When ordered Mg0.5Zn0.5O (Pmn21) is calculated with GGA-PBEsol, the ΔE relative to the Pm configuration is 0.706 meV per atom. We ran SevenNet-l3i5 (machine-learned potential) on Co2Cu2In2BiSb (P1) (P1 ordered phase, 50% dissimilar pairs) and found that its ΔE relative to the Pm configuration is -6.767 meV per atom. We ran DFT-LDA on ordered Ba0.5Sr0.5HBr2 (P1) (P1 ordered phase, 67% dissimilar pairs) (remark: doubtful: it includes the strain energy of another functional's geometry) and found that its ΔE relative to the Pm configuration is 2.349 meV per atom. When ordered BaZnSe1.5S0.5 (C2/m) is calculated with PBEsol+D3(BJ) (remark: doubtful: it includes the strain energy of another functional's geometry), the ΔE relative to the Pm configuration is 1.163 meV per atom. When ordered LiCNSe0.5S0.5 (P1) (P1 ordered phase, 67% dissimilar pairs) is calculated with HSE06 hybrid DFT, the ΔE relative to the Pm configuration is -0.366 meV per atom. When Co3RuNi4Si4 (P-1) is calculated with r2SCAN+rVV10 (remark: doubtful: it includes the strain energy of another functional's geometry), the ΔE relative to the Pm configuration is 32.17 meV per atom. We ran r2SCAN+D3(BJ) on ordered PtS1.5Te0.5 (P-1) and found that its ΔE relative to the Pm configuration is 0.175 meV per atom. When In3GaTeSe2S (P1) is calculated with rev-vdW-DF2, the ΔE relative to the Pm configuration is 9.299 meV per atom. When ordered MoSe1.5Te0.5 (P-1) (P-1 ordered phase, 41% dissimilar pairs) is calculated with HSE06+D3(BJ) (remark: doubtful: it includes the strain energy of another functional's geometry), the ΔE relative to the Pm configuration is 9.285 meV per atom. We ran GGA-PBEsol on AcLaTl2Te3Se (Cm) (Cm order with 50% unlike pairs) and found that its ΔE relative to the Pm configuration is 5.264 meV per atom. When NaLa2TlSe3S (P1) is calculated with GGA-PBEsol, the ΔE relative to the Pm configuration is 2.999 meV per atom. When ordered NaSbSe0.5S1.5 (C2/m) is calculated with DFT-LDA (remark: doubtful: it includes the strain energy of another functional's geometry), the ΔE relative to the Pm configuration is -12.14 meV per atom. When K2MgZrSe3S (P1) is calculated with DFT-LDA (remark: doubtful: it includes the strain energy of another functional's geometry), the ΔE relative to the Pm configuration is 5.390 meV per atom. When Ba2Pd2SeS3 (P-1) is calculated with GGA-PBEsol, the ΔE relative to the Pm configuration is -3.558 meV per atom. When ordered RbKAgAs0.5P0.5 (P1) (P1 ordered phase, 50% dissimilar pairs) is calculated with AM05 (remark: doubtful: it includes the strain energy of another functional's geometry), the ΔE relative to the Pm configuration is 0.205 meV per atom. We ran HSE06+D3 on Bi4SeSTe4 (C2/m) (C2/m order with 67% unlike pairs) and found that its ΔE relative to the Pm configuration is -0.036 meV per atom. We ran r2SCAN-L on VMo3B4 (Cmc21) (Cmc21 ordered phase, 40% dissimilar pairs) (remark: doubtful: it includes the strain energy of another functional's geometry) and found that its ΔE relative to the Pm configuration is 3.548 meV per atom. We ran DFT-LDA on Zr2PtNiSi4 (Cmc21) (Cmc21 order with 100% unlike pairs) (remark: doubtful: it includes the strain energy of another functional's geometry) and found that its ΔE relative to the Pm configuration is -5.662 meV per atom. When ZnInGaSnN4 (Aem2) (Cm ordered phase, 100% dissimilar pairs) is calculated with DFT-LDA (remark: doubtful: it includes the strain energy of another functional's geometry), the ΔE relative to the Pm configuration is -42.25 meV per atom. When In4TeS3 (C2/m) (Cm order with 50% unlike pairs) is calculated with B3LYP (remark: doubtful: it includes the strain energy of another functional's geometry), the ΔE relative to the Pm configuration is -10.58 meV per atom. When NbPtAg3Pd (P1) is calculated with HSEsol (remark: doubtful: it includes the strain energy of another functional's geometry), the ΔE relative to the Pm configuration is -0.634 meV per atom. We ran DFT-LDA on V2Se3SH2 (Cm) (remark: doubtful: it includes the strain energy of another functional's geometry) and found that its ΔE relative to the Pm configuration is -1.529 meV per atom. When TaNbS4 (P1) is calculated with vdW-DF-cx (remark: doubtful: it includes the strain energy of another functional's geometry), the ΔE relative to the Pm configuration is 0.754 meV per atom. We ran BEEF-vdW on Fe2S3N (C2/m) (C2/m ordered phase, 50% dissimilar pairs) (remark: doubtful: it includes the strain energy of another functional's geometry) and found that its ΔE relative to the Pm configuration is -17.42 meV per atom. When ordered Mo0.25W0.75Te2 (P-1) is calculated with HSE06+D3(BJ) (remark: doubtful: it includes the strain energy of another functional's geometry), the ΔE relative to the Pm configuration is 0.196 meV per atom. We ran WC on Na2MgZrSeS3 (C2/m) (C2/m order with 44% unlike pairs) (remark: doubtful: it includes the strain energy of another functional's geometry) and found that its ΔE relative to the Pm configuration is 0.246 meV per atom. We ran DFT-LDA on ordered Al0.25In0.25Ga0.5P0.25Sb0.75 (P1) (P1 ordered phase, 50% dissimilar pairs) and found that its ΔE relative to the Pm configuration is -1.886 meV per atom. When Al3GaN3P (Cm) is calculated with GGA-PBEsol, the ΔE relative to the Pm configuration is -1.984 meV per atom. When SrCaAgMg (P-1) is calculated with HSE06 hybrid DFT (remark: doubtful: it includes the strain energy of another functional's geometry), the ΔE relative to the Pm configuration is -11.85 meV per atom. When In3GaAl2Sb6 (Cm) (Cm ordered phase, 50% dissimilar pairs) is calculated with PET-MAD-S 1.6 (machine-learned potential), the ΔE relative to the Pm configuration is 0.334 meV per atom.